DFT results

optB86b-vdW on r2SCAN geometries run on NbSi2 (P6222, hexagonal), K impurity, rich limits set by the pure elements or spontaneous vacancies, ignoring other compounds (remark: the same calculation in r2SCAN missed its lab check) finished: equilibrium activation energy Q for diffusion via Si vacancies in the Nb-rich limit, measured from its lowest-energy site = 1.92 eV, equilibrium activation energy for diffusion by the Si vacancy mechanism, relative to its most stable site (Si-rich limit) = 3.63 eV